| Crystal | Space group | System | Functional | Remark | Result |
|---|---|---|---|---|---|
| slab model of the monoclinic HfO₂ (111) surface (P21/c, free-standing, 5 cation layers) | - | at -3% biaxial strain, bare | r2SCAN on r2SCAN+rVV10 geometries | not checked against measurements | γ_surf (mean of both faces, relative to the equally strained crystal) 1.37 J/m^2; E − E_bulk(monoclinic P21/c, unstrained) 478.4 meV per cation; parent-crystal energy at the film's strain, referenced to the bulk monoclinic P21/c phase at zero strain 87.2 meV per cation; absolute value of the vacuum-level discontinuity across the film 0.00 eV |
| the aqueous cleavage of the Ge-H bond of GeH(GeH3)(OH)-H (a cluster model of germanium) by water | - | 3 further explicit waters, in pure water, direct path with no adduct | ωB97M-V/C-PCM//B3LYP-D4 | this method missed its lab check; ωB97M-V's barriers for Ge and SiGe are far above those from measured etch rates | free energy of activation ΔG_act (25 °C, max. rise from reactants or any prior minimum) 174.2 kJ mol⁻¹; per-bond log10 TST rate (rate in s⁻¹) in water alone at T = 25 °C -17.7 |
| an isolated pair of neutral As and Ag atoms | - | lowest electronic state found | scalar-relativistic r2SCAN | - | HOMO level at 1.4 Å separation -5.56 eV; HOMO level at 1.5 Å separation -5.65 eV; HOMO level at 1.6 Å separation -5.62 eV; HOMO level at 1.8 Å separation -5.56 eV; HOMO level at 2 Å separation -5.55 eV; HOMO level at 2.2 Å separation -5.57 eV |
| amorphous In-Zn-O with In:Zn = 1:5 | - | Zn atom (bonded to 4 O at 1.90 to 2.00 Å), defect-free, quenched sample 1 | r2SCAN with semicore states | such values missed their lab check; a learned potential made the glass | ⁶⁷Zn NMR quadrupolar coupling parameter C_Q -17.2 MHz |
| splitting of chemisorbed SiHCl₂ into adsorbed SiCl₂ and a hydrogen adatom on Si-terminated NbSi₂(10-12) | - | - | harmonic transition-state theory on r2SCAN+rVV10//rev-vdW-DF2 | the same calculation in rev-vdW-DF2 missed its lab check on barriers | log10 of the forward rate constant in s⁻¹ at 200 °C 9.7; log10 of the forward rate constant in s⁻¹ at 300 °C 10.4; log10 of the forward rate constant in s⁻¹ at 400 °C 10.9; log10 of the reverse reaction rate per site in s⁻¹ at unit coverages and 300 °C 7.9 |
| La₃Ni₄Si₄ | Immm, no. 71 | r2SCAN structure, axes a < b < c | PBEsol | - | specific Sharvin conductance, (001) plane 0.376 ×10¹⁵ S/m²; specific Sharvin conductance, (100) plane 0.571 ×10¹⁵ S/m²; specific Sharvin conductance, (010) plane 0.528 ×10¹⁵ S/m²; specific Sharvin conductance, (110) plane 0.542 ×10¹⁵ S/m²; specific Sharvin conductance, (101) plane 0.567 ×10¹⁵ S/m²; specific Sharvin conductance, (011) plane 0.528 ×10¹⁵ S/m² |
| amorphous Si3N4 with 4.3 NH2 and 4.3 NH per nm² | - | reaction [C2H3O2]* + Hf(MeCp)2Me2 → Me* + [C2H3O2]Hf(MeCp)2Me (Hf(MeCp)2Me2 = dimethylbis(methylcyclopentadienyl)hafnium) at a full inhibitor layer of acetic acid (bound by AcOH + NH2* → C2H3O2* + NH3; 4.3 per nm²), less one molecule per cell,, 1.16 nm² cell | HSE06-D3(BJ)//r2SCAN+rVV10 | not checked against measurements; its edge-sharing tetrahedra may be unusually reactive; one patch of a glass that a learned potential made; the slab has a lower form | E(adsorbed products) − E(separated reactants) -1.64 eV; ΔE_rxn (separated reactants → separated products) -0.76 eV |
| zinc-blende GeSi | - | boron interstitial, ordered model, charge +1, no free-carrier scattering | HSE06 (partly with r2SCAN force constants) + T-matrix and Boltzmann transport | the same calculation in r2SCAN missed its lab check on dopants that give free carriers; from a small supercell, whose images affect the defect strongly; the real, disordered material conducts heat much less well | defect density threshold for 10% suppression of κph at T = 300 K 1.1e+19 cm^-3; defect density threshold for 50% suppression of κph at T = 300 K 2.4e+20 cm^-3 |